compound & symmetry & method & permittivity at 633 nm (ε1) & permittivity at 633 nm (ε2) \\
\hline
NiCoTe4 & P2/m & r2SCAN+rVV10 & -3.8 & 24 \\